According to B2GP-PLYP-D3(BJ)//ωB97X-D3(BJ), the gas-phase dissociative ionization e⁻ + GeF4(OMe2) → GeF4 + Me2O⁺ + 2 e⁻ (remark: not checked against measurements) has a thermochemical threshold energy at 0 K of 10.29 eV.
According to B2GP-PLYP-D3(BJ)//ωB97X-D3(BJ), the gas-phase dissociative electron attachment e⁻ + Te(OH)(OiPr) → Te(OiPr)⁻ + OH (remark: not checked against measurements) has a thermochemical threshold energy at 0 K of 1.00 eV.
At the ωB97M-V//ωB97X-D3(BJ) level, the O-loss channel forming RhF⁻ in DEA to gaseous RhOF (remark: not checked against measurements; a ground state's spin is unsure) shows a thermochemical threshold energy at 0 K of 2.85 eV.
According to B2GP-PLYP-D3(BJ)//ωB97X-D3(BJ), the gas-phase ion-pair formation e⁻ + GeH2(PH3) → GeH2⁻ + PH3⁺ + e⁻ (remark: not checked against measurements) has a thermochemical threshold energy at 0 K of 9.54 eV.